Calculated properties

Within DFT (PBEsol), Ca2IrO3 (space group Immm) is found to have a volume of 12.8 Å³/atom.
ScYO4 (space group Cm) was studied in r2SCAN meta-GGA, where its volume equals 11.7 Å³/atom.